## tetragonal LiBa₂RuO₆ [I4/mmm, #139], with the lattice vectors of LiSr₂RuO₆
r²SCAN results
mean nearest-neighbor separation: 2.057 Å
average Ba-site bond length (12 nearest neighbors): 2.762 Å